Calculated properties

Q: What does r²SCAN+rVV10 give for the reaction As-As + HCl → As-Cl + H-As of one molecule with one As-As bond in amorphous-phase As2Se3 (at one 2.53 Å bond picked for a low product, with the attacked As bonded to 2 Se and 1 As, and the leaving As to 1 Se and 2 As at angles of 85° and 95° to the bond) (remark: this method missed its lab check on reaction energies; a learned potential made the glass)?
A: The reaction free energy (25 °C, 1 bar of each gas) is 0.37 eV, the reaction free energy (400 °C, 1 bar of each gas) is 0.92 eV and the reaction free energy (900 °C, 1 bar of each gas) is 1.62 eV.

Q: What does DD-PBE0 on HSE06 geometries give for vanadium incorporated on the Ga sublattice in β-gallium oxide in #12 (charge 0, spin 1, on the Ga site with 6 O at a mean 2.00 Å, about Cs symmetry, nucleus: Ga with 4 O at 1.83 to 1.86 Å, 3.43 Å from the atom with the most spin, mean of 2 alike) (remark: the isotropic part lacks core polarization)?
A: The A_iso(⁶⁹Ga) is 5.92 MHz and the b(⁶⁹Ga) (axial hf term, A∥ = a + 2b) is 0.61 MHz.

Q: What does LAK on r²SCAN geometries give for a Ga atom (bonded to 4 O at 1.83 to 1.88 Å) (the 2nd highest in coupling of 3 such) in amorphous InGaO_x (In/Ga = 1/1) (defect-free quenched configuration #8) (remark: such values missed their lab check; a learned potential made the glass)?
A: The ⁷¹Ga C_Q is 17.1 MHz.

Q: What does binary-encounter-Bethe (BEB) theory on G0W0 levels//ωB97X-D3(BJ) give for gaseous TiF(OH)2 (name: fluorodihydroxotitanium) (remark: not checked against measurements)?
A: The 70 eV total electron ionisation (EI) cross-section is 8.76 Å², the 100 eV total electron ionisation (EI) cross-section is 9.04 Å², the 200 eV total electron ionisation (EI) cross-section is 7.89 Å², the 500 eV total electron ionisation (EI) cross-section is 5.02 Å² and the 1000 eV total electron ionisation (EI) cross-section is 3.14 Å².

Task: estimate the r²SCAN+rVV10 result for polar orthorhombic (Pca21) HfO2 with Sr on 6.25% of the cation sites and compensating vacancies on 3.12% of the O sites (clamped to the polar phase's (111) plane at +2% biaxial strain, in its own lowest orientation, one quasi-random Hf30Sr2O62 cell) (remark: not checked against measurements; the best-oriented polar phase is strongly distorted).
Answer: theoretical E_gap (counting any defect levels) 4.4 eV

Task: estimate the r²SCAN ΔSCF on r²SCAN+rVV10 geometries result for a Br atom (bonded to Ta; Br-Ta 2.40 Å) of intact adsorbed TaBr5 on low-cristobalite SiO2 (101) facet terminated by single silanols at 4.9/nm² (at a coverage of 0.61/nm²) (remark: not checked against measurements).
Answer: ΔBE Br 3d5/2 vs. gaseous TaBr5 reference averaged over 5 Br atoms bonded to Ta -0.68 eV, ΔBE_i(Br 3d5/2) vs. gas-phase TaBr5 (Br bonded to Ta), mean over 5 such atoms -0.06 eV and final-state (screening) contribution to the Br 3d5/2 binding-energy shift relative to Br bonded to Ta in gaseous TaBr5, averaged over 5 such atoms -0.62 eV

Task: estimate the LAK ΔSCF on r²SCAN geometries result for an O atom (bonded to 1 W at 2.03 Å and 2 Zr at 2.12 to 2.15 Å; 3.1 Å from the defect's centre; 2.2 Å into the orthorhombic Hf0.5Zr0.5O2 from the electrode's outer plane that the polarization points towards) at N on O's site (in the electrode's outer plane that the polarization points towards) in a stack of metal–insulator–metal stack of o-Hf0.5Zr0.5O2 and two W(001) contacts, enriched in oxygen by 6.0 atoms per nm² (remark: atoms' shifts narrowly missed their lab check; one small model of the interface; the stack has a lower, rebuilt form; includes a wider rearrangement of the stack; atoms move off their sites; the oxide's binding energies are probably too high).
Answer: O 1s BE (vs. EF, calibrated to one measured line) 530.60 eV

Q: What does harmonic transition-state theory on RPBE//rev-vdW-DF2 give for the surface reaction H2O_ads + Br_ads → HBr_ads + OH_ads on Si-terminated Mo5Si3(110) (remark: the path's real top is probably higher; only an estimate, as no saddle converged)?
A: The log10 k_fwd (s⁻¹ per site, unit coverages) at 200 °C is 5.4, the log10 k_fwd (s⁻¹ per site, unit coverages) at 300 °C is 6.7, the log10 k_fwd (s⁻¹ per site, unit coverages) at 400 °C is 7.7 and the common logarithm of the rate constant of the back reaction in s⁻¹ per site, at 300 °C and unit coverages is 13.0.

Task: estimate the ωB97X-D3(BJ) result for the Ta(OH)3Cl2 + H2O → Ta(OH)4Cl + HCl protolysis transition state in the gas phase (singlet pathway).
Answer: imaginary frequency magnitude 176 1/cm and Σq_Hirshfeld (atoms of reactant 1) 0.05 e

Task: estimate the r2SCAN result for t-phase HfO2 (P42/nmc) with 6.25% Lu (cation-site basis) and 1.56% compensating O vacancies (O-site basis) (Hf30Lu2O63 SQS supercell, one configuration, matched to the polar phase's (111) plane at +2% biaxial strain, own lowest-energy orientation) (remark: not checked against measurements; the tetragonal cell is distorted, and is tetragonal only on average).
Answer: average ion-clamped dielectric constant ε∞ 4.62

Q: What does rev-vdW-DF2 give for a 5-atom Ni cluster on Si(111), with one CH3 on each top Si atom (lowest form found, unreacted with the surface) (remark: the same calculation in r2SCAN+rVV10 missed its lab check; an atom lies within the surface; the lowest form lies wholly beneath the top layer; a larger cell may hold a lower, longer shape; the program warned about an electronic state)?
A: The mean adsorption energy per atom relative to free atoms (positive = exothermic) is 4.36 eV.

Task: estimate the r²SCAN+rVV10 result for the reaction Se-Se + H2S → Se-SH + H-Se of one molecule with one Se-Se bond in amorphous-phase GeSe2 (bond length 2.35 Å at one typical site, Se under attack bonded to 1 Se and 1 Ge, leaving Se to 1 Se and 1 Ge, inclined 94° to the bond) (remark: this method missed its lab check on reaction energies; a learned potential made the glass).
Answer: reaction free energy (25 °C, 1 bar of each gas) 0.56 eV, reaction free energy (400 °C, 1 bar of each gas) 1.12 eV and reaction free energy (900 °C, 1 bar of each gas) 1.81 eV

Q: What does PBEsol give for Cl diffusion along the coincidence interface of Mo(110) with Si-terminated 3C-SiC(111) (surface cell ratio 6:5, misorientation 19.5°, ε1 = 2.3% and ε2 = 0.2% in SiC) (remark: the same calculation in r2SCAN missed its lab check; an idealized interface)?
A: The total activation energy for diffusion along [-111] is 2.25 eV and the total activation energy for diffusion along [1-12] is 2.61 eV.

Q: What does r²SCAN+rVV10 on rev-vdW-DF2 geometries give for an ordered monolayer of the sulfonic acid C18H38O3S (R-SO3H → RSO3* + H*, R = octadecyl, H* on a surface anion) on bare tetragonal SrTiO3(001), SrO-ended (molecular coverage 2.2 nm⁻², 2 per periodic cell) (remark: not checked against measurements)?
A: The reaction energy per molecule relative to the uncoated surface and gas-phase molecules (negative = favorable) is -4.56 eV.

Task: estimate the DD-r²SCAN result for Pt incorporated on the Ti sublattice in rutile titanium dioxide (spin magnetic moments of 2 and 1 μB in charge states +2 and +1, respectively) (remark: the spin is unsure; depends on the cell's size; such values missed their lab check).
Answer: relaxation energy in charge state +2, from the equilibrium geometry of charge state +1 0.66 eV, S (q = +2, from the q = +1 geometry) 16, effective phonon energy ħΩ in charge state +2, along the +2/+1 configuration coordinate 30 meV, relaxation energy in charge state +1, from the equilibrium geometry of charge state +2 0.91 eV, S (q = +1, from the q = +2 geometry) 22 and effective phonon energy ħΩ in charge state +1, along the +2/+1 configuration coordinate 34 meV

Task: estimate the LAK on r²SCAN geometries result for a Zn atom (bonded to 4 O at 1.93 to 2.09 Å) in amorphous GaZnO_x (Ga/Zn = 1/5) (defect-free quenched configuration #4) (remark: such values missed their lab check; a learned potential made the glass).
Answer: ⁶⁷Zn quadrupolar coupling constant C_Q 27.4 MHz

Q: What does ωB97X-D3(BJ) give for the Hf(CH3O)4 + NH2 → Hf(CH3O)3(HCHO) + NH3 TS (abstraction, gas phase) (along the doublet reaction coordinate)?
A: The imaginary frequency magnitude is 897 1/cm, the Hf–N distance for the extra bond between the two reactants is 2.41 angstrom, the order of the additional hafnium-nitrogen bond between the two reacting species from Mayer analysis is 0.31, the Σq_Hirshfeld (atoms of reactant 1) is -0.10 e and the summed atomic spin populations Σρ_spin of the reactant 1 fragment is 0.39.

Q: What does r²SCAN ΔSCF give for a Ti atom (bonded to 3 N at 2.04 to 2.10 Å and 2 O at 2.12 to 2.19 Å; 3.8 Å from the defect's centre; in the electrode's outer plane that the polarization points towards) at Cl on O's site (1.6 Å into the orthorhombic Hf0.5Zr0.5O2 from the electrode's outer plane that the polarization points towards) in a stack of orthorhombic Hf0.5Zr0.5O2 between TiN(111) electrodes (remark: atoms' shifts narrowly missed their lab check; one small model of the interface; includes a wider rearrangement of the stack; atoms move off their sites; the stack's own moments are left out)?
A: The ΔBE (Ti 2p, same atom, with defect minus without) is -0.21 eV.

Task: estimate the harmonic transition-state theory on r²SCAN+rVV10//rev-vdW-DF2 result for the dissociation of adsorbed NH3 into adsorbed NH2 and H on Ru(10-15) with 1.8 preadsorbed Cp ligands per nm² (surface cell area 1.69 nm²) (remark: the same calculation in rev-vdW-DF2 missed its lab check on clean surfaces' barriers).
Answer: base-10 logarithm of the forward reaction rate constant in s⁻¹ at 200 °C 5.6, base-10 logarithm of the forward reaction rate constant in s⁻¹ at 300 °C 6.8, base-10 logarithm of the forward reaction rate constant in s⁻¹ at 400 °C 7.7 and common logarithm of the rate constant of the back reaction in s⁻¹ per site, at 300 °C and unit coverages -0.8

Q: What does r²SCAN+rVV10 on rev-vdW-DF2 geometries give for an ordered monolayer of the aminosilane C8H21NSi (O-H* + R-SiMe2(NMe2) → O-SiMe2R* + HNMe2, R = butyl) on hydroxylated (-111) surface of monoclinic HfO2, with 2.3 terminal and 2.3 bridging OH per square nanometre (molecular coverage 2.29 nm⁻², 1 per periodic cell) (remark: not checked against measurements)?
A: The reaction energy per molecule relative to the uncoated surface and gas-phase molecules (negative = favorable) is -1.27 eV.

Q: What does rev-vdW-DF2 give for an ordered monolayer of the phosphonic acid C12H11O3P (R-PO(OH)2 → RPO3H* + ½ H2, R = biphenyl-4-yl) on (111) face of bare iridium (molecular coverage 5.24 nm⁻², 2 per periodic cell) (remark: not checked against measurements)?
A: The bare-substrate work function is 5.78 eV.

Task: estimate the r2SCAN result for an In atom (bonded to 5 O; 3.02 Å from the defect) at an O vacancy (charge +2; the missing O was bonded to 4 In; nearest metals In at 2.1 Å, In at 2.1 Å, In at 2.6 Å, In at 3.0 Å and In at 3.5 Å) in In2O3 with an amorphous structure (remark: such values missed their lab check, which had only other elements; a learned potential made the glass).
Answer: ¹¹⁵In nuclear quadrupole coupling constant (C_Q) -371 MHz and EFG tensor asymmetry 0.41

Q: What does LAK on r²SCAN geometries give for an O atom (bonded to 2 In and 2 Ga at 1.88 to 2.45 Å) in amorphous In-Ga-Zn-O (In:Ga:Zn = 3:2:1) (defect-free quenched configuration #4) (remark: such values missed their lab check; a learned potential made the glass)?
A: The C_Q(¹⁷O) is 2.48 MHz.

Task: estimate the binary-encounter-Bethe (BEB) theory on G0W0 levels//ωB97X-D3(BJ) result for gaseous WO2F (name: fluorodioxotungsten) (remark: not checked against measurements).
Answer: electron collisional ionisation rate coefficient in a Maxwellian plasma with kT_e = 2 eV 1e-16 m³/s, electron collisional ionisation rate coefficient in a Maxwellian plasma with kT_e = 3 eV 1e-15 m³/s, electron collisional ionisation rate coefficient in a Maxwellian plasma with kT_e = 5 eV 8.2e-15 m³/s and electron collisional ionisation rate coefficient in a Maxwellian plasma with kT_e = 10 eV 4.9e-14 m³/s